Computed values

[harmonic transition-state theory on r2SCAN+rVV10//rev-vdW-DF2] reaction Ni(cyclo[CCHCHCHCH])(CH2CHCH2)* → Ni(CH2CHCH2)* + cyclo[CCHCHCHCH]* on Ni/Si-terminated NiSi(010) (axes b < a < c) (remark: the same calculation in rev-vdW-DF2 missed its lab check on barriers; an adsorbate's ring lies on the surface, and has nearly left its metal): log10 of the rate constant of the forward reaction in s⁻¹ at 200 °C = 8.8, log10 of the rate constant of the forward reaction in s⁻¹ at 300 °C = 9.6, log10 of the rate constant of the forward reaction in s⁻¹ at 400 °C = 10.1
[rev-vdW-DF2] Sn in place of one Si atom 5.3 Å below the Si-terminated ZrSi2(021) surface, axes c < a < b (remark: this method missed its lab check on pure metals; not fully relaxed): Sn-for-Si substitution energy vs. α-Sn(s) and Si(s) = 0.65 eV
[r2SCAN on r2SCAN+rVV10 geometries] amorphous Ta2O5 with 4.7 OH per nm², surface O atom (bonded to 2 Ta, and to Hf of the adsorbate; 1.9 Å below the adsorbate-free surface's top heavy atom) beside reacted Hf(NMe2)4 (turned into C8H26HfN4 (with H2 from the slab, on O)), coverage 0.79 per nm² (remark: one small patch, and a learned potential made the glass; the surface is metastable, as it has a lower form; other products may be lower): ground-state Bader charge of O = -1.28 e, O Bader charge (core-hole state, incl. hole charge) = -0.79 e
[HISS] O vacancy near the interface of Al2O3/SiO2 on the (001) surface of Si, 0.9 Å into the amorphous SiO2 from interface 4, the lower (001) face of Si against SiO2, at a site bonded to 2 Si, Fermi level at the VBM of Si, against O2 molecules (remark: one site in one model; includes a wider rearrangement of the stack; not converged with the cell's size; not checked against measurements): formation energy (q = +1) = 7.13 eV